Computed values

- tetragonal MoSi₂(110)/TiN(111) CSL heterointerface (N-terminated TiN) with interstitial O, area per solute 0.71 nm², supercell with 4:9 surface cells, rotation angle 0.1°, in-plane strains in TiN of 0.9% and 0.6%: DFT-r2SCAN (remark: not checked against measurements; an idealized interface, with no sites tried inside the TiN; the fracture surfaces are metastable) free-surface segregation energy from an interstitial site in bulk MoSi₂ (negative if bound), solute on the MoSi₂ fracture surface -5.59 eV
- amorphous GaZnO_x (Ga/Zn = 1/2), O atom (bonded to 1 Ga and 2 Zn at 1.84 to 2.12 Å), non-defective cell, melt-quench realization 4: r²SCAN with semicore states (remark: such values missed their lab check; a learned potential made the glass) ¹⁷O QCC (C_Q) 3.22 MHz
- amorphous InZnO_x (In/Zn = 1/2), O atom (bonded to 2 In and 1 Zn at 1.93 to 2.10 Å), non-defective cell, melt-quench realization 4: r²SCAN with semicore states (remark: such values missed their lab check; a learned potential made the glass) ¹⁷O QCC (C_Q) 3.09 MHz
- interstitial H in amorphous In-W oxide (In:W = 14:1), 156-atom sample no. 3: HSE06 + transition-state theory with r²SCAN prefactors (remark: a learned potential made the glass; the activation energy is too high, to judge by measurements on In-Ga-Zn oxides) diffusion activation energy of the defect (charge state +1, 100–400 °C) 1.26 eV, common logarithm of the pre-exponential diffusion constant D₀ in cm² s⁻¹, charge state +1, 100 to 400 °C -2.0
- H/Si(110) (H-capped everywhere but the reacting site), band of the umbrella of CH3 bonded to Si (one mode per cell) at the reacting site after the step Ga(CH3)3(g) → Ga(CH3)2* + CH3* (at two bonded surface atoms (bare Si and bare Si)), cell area 1.3 nm²: rev-vdW-DF2 (remark: not checked against measurements; the product may have lower forms) absolute IR intensity A per cell (E-field perpendicular to the surface) 4.0 km/mol
- alpha-Al₂O₃, molybdenum at the aluminum position, charge +2, spin 1/2, about C1 symmetry, nucleus: Al with 6 O at 1.84 to 1.96 Å, 3.32 Å from the atom with the most spin: DFT-HSE06 (remark: the isotropic part lacks core polarization) isotropic component of the aluminum-27 hyperfine interaction 15.5 MHz, axial part b of the aluminum-27 hyperfine interaction (A∥ = A_iso + 2b) 1.56 MHz
- amorphous GaZnO_x (Ga/Zn = 5/1), Zn atom (bonded to 4 O at 1.92 to 2.06 Å), non-defective cell, melt-quench realization 3: LAK on r²SCAN geometries (remark: such values missed their lab check; a learned potential made the glass) ⁶⁷Zn quadrupolar coupling constant C_Q -13.2 MHz
- baddeleyite (ZrO₂), defect pair of chlorine at the oxygen position and an oxygen vacancy, charge 0, spin 1/2, on the O site with 3 Zr at a mean 2.09 Å and the O site with 3 Zr at a mean 2.09 Å, about C1 symmetry, nucleus: O with 4 Zr at 2.11 to 2.29 Å, 2.11 Å from the atom with the most spin: DD-PBE0 on HSE06 geometries isotropic ¹⁷O HFCC 0.36 MHz, anisotropic ¹⁷O hyperfine coupling constant b (A∥ = a + 2b) -6.78 MHz, ¹⁷O C_Q -0.39 MHz, Voronoi atomic spin population ρ 0.074 electrons
- amorphous Al2O3 on amorphous In3GaZn2O8, O atom (bonded to 3 Al at 1.79 to 1.85 Å; 2.6 Å from the defect's centre; 3.0 Å into the amorphous Al2O3 from the interface) at an O vacancy (charge +2; 2.1 Å into the amorphous Al2O3 from the interface) in a stack: r²SCAN ΔSCF on HSE06 geometries (remark: atoms' shifts narrowly missed their lab check; one small model of the interface; includes a wider rearrangement of the stack; atoms move off their sites) oxygen 1s binding energy minus its average over the interior of the amorphous Al₂O₃ lacking the defect 0.74 eV
- the reaction CH3C* → CH3* + C* on Al-terminated NiAl(100): RPBE//rev-vdW-DF2 E_TS − E_IS, with the adsorbed reactant as initial state 1.63 eV
- SiI₂N(CH₃)₂(ads) → SiIN(CH₃)₂(ads) + I(ads) on HfSi(210) (Si termination, b < c < a setting): harmonic transition-state theory on optB88-vdW//rev-vdW-DF2 (remark: the same calculation in rev-vdW-DF2 missed its lab check on barriers; no saddle, as the path falls straight to the products) base-10 logarithm of the forward reaction rate constant in s⁻¹ at 200 °C 11.6, base-10 logarithm of the forward reaction rate constant in s⁻¹ at 300 °C 11.8, base-10 logarithm of the forward reaction rate constant in s⁻¹ at 400 °C 12.0, log10 of the reverse reaction rate per site in s⁻¹ at unit coverages and 300 °C 9.4
- rutile GeO₂:Nb (P42/mnm) with Nb_Ge on 4.17% of Ge sites, 1.5×10²¹ cm⁻³, neutral dopants in a periodic supercell, undoped r2SCAN lattice parameters, without SOC: TASK on r²SCAN geometries (remark: not checked against measurements; other states lie between the host-like edges) theoretical doping-induced band gap change between the host-like band edges 0.227 eV